DFT results

## periclase (magnesium oxide), (001) surface plane, d_slab = 8.4 Å
r2SCAN results
mean nearest-neighbor separation: 2.090 Å
film thickness (nucleus to nucleus): 6.347 Å
separation of the closest pair of atoms: 2.082 Å

## orthorhombic HfZrAu₃In₃ (Fmm2, no. 42)
PET-MAD-S 1.6 (machine-learned potential) results
E_f: -0.3 eV/atom

## MgZnO2, (001) film, about 9 Å thick ({100} on the underlying cubic axes), with Cu for the outermost Zn
PBE results
work function Φ: 4.8 eV

## ZrTaC2 (R-3m), neutral Ta vacancy, 28-atom cell
PBE results
density of states within about 0.4 eV of the Fermi energy: 0.256 states/eV per atom